1. Cd2Zn3Te5 in R3m: SevenNet-l3i5+D3(BJ) (machine-learned potential) (remark: without LO-TO splitting) ω_max(Γ) 183 1/cm